Calculated properties

The initial uptake of Mo(C6H6)2 after the inhibitor aniline (100 Pa; a layer with a one-molecule gap in each cell wherever it stays) on pristine TiN(100) against an amorphous SiO₂ surface carrying 4.1 OH groups per nm² (precursor gas at 10 Pa) was studied in transition-state theory on optB88-vdW//r2SCAN+rVV10 (no better than guessing on published processes) (remark: r2SCAN+rVV10 missed its lab check on sticking probabilities; first steps on ideal surfaces, not a film's selectivity; one patch of a glass that a learned potential made; the limits are for a further step that takes 1 s or no time; the slab has a lower form; this approach missed its lab check on selectivity; uptake on SiO2 may be too low; uptake on TiN(100) is rough), where its lower-bound log₁₀ uptake-rate ratio, TiN(100)/SiO₂, at 150 °C equals -5.8, its lower-bound log₁₀ uptake-rate ratio, TiN(100)/SiO₂, at 250 °C equals -4.7, its lower-bound log₁₀ uptake-rate ratio, TiN(100)/SiO₂, at 350 °C equals -4.0, its upper limit of the common logarithm of the ratio of the uptake rate on the (100) surface of TiN to that on SiO₂ at 150 °C equals -2.4, its upper limit of the common logarithm of the ratio of the uptake rate on the (100) surface of TiN to that on SiO₂ at 250 °C equals 1.0 and its upper limit of the common logarithm of the ratio of the uptake rate on the (100) surface of TiN to that on SiO₂ at 350 °C equals 3.1.

Within PBEsol, TiRuSi (Pnma) (r2SCAN-relaxed structure, b < a < c) is found to have a (ρ₀λ)_a, constant mean free path of 65.4 ×10⁻¹⁶ Ω m², a ρ₀λ product along b (constant mean free path approximation) of 46.4 ×10⁻¹⁶ Ω m², a product of bulk resistivity and electron mean free path for current along c, with constant mean free path of 45.7 ×10⁻¹⁶ Ω m² and a ρλ product (constant mean free path, from the direction-averaged conductivity) of 51.1 ×10⁻¹⁶ Ω m².

Zn lattice-matched in-plane to an Ru(0001) substrate was studied in RPBE (remark: the same calculation in r2SCAN+rVV10 missed its lab check on wetting), where its energy change per atom on transferring metal from its unstrained bulk to monolayer 1 (negative when it wets) equals -0.72 eV, its layer 2 addition energy per atom, relative to the equilibrium bulk metal equals -0.12 eV, its layer 3 addition energy per atom, relative to the equilibrium bulk metal equals -0.05 eV, its difference in surface energy between the 1 ML-covered and clean substrate, film atoms referenced to the bulk metal equals -1.77 J/m2, its monolayer binding energy per adatom, relative to atoms in vacuum, for the first ML (> 0 if bound) equals 1.46 eV and its subsurface burial energy of the first monolayer, per atom (negative if burial is favored) equals 0.90 eV.

Within rev-vdW-DF2, the reaction CHC(C)O* → CCO* + CH* on Mo(110) (remark: this method missed its lab check) is found to have an activation energy (Ea) relative to the adsorbed reactant state of 0.52 eV.